Si$_{6}$TaTiW [P2], uniaxial [001] strain of -1.5% by SCAN → density of states within about 0.2 eV of the Fermi level 0.317 states/eV per atom
FeO$_{6}$Sr$_{2}$V [P4/mmm], under 4 GPa pressure by DFT (PBEsol) → density of states within about 0.2 eV of the Fermi level 0.263 states/eV per atom, spin polarisation near the Fermi level -33.07 %, largest spin moment on one atom 2.566 μB
Ge13C3 [Cm] by GFN1-xTB (tight binding) (remark: doubtful: it relaxed to a cell whose proportions differ from the given one's by over 8%) → lowest optical phonon at the zone centre (negative if imaginary) 59.06 cm⁻¹
ordered Hf$_{0.5}$Ti$_{0.5}$Mo$_{0.5}$W$_{0.5}$O$_{4}$ [Pmmm], -2% (100) biaxial strain by DFT (PBE) (remark: doubtful) → largest spin moment on one atom 0.000 μB, energy relative to the unstrained cell 28.59 meV/atom, spin polarisation near the Fermi level 54.80 %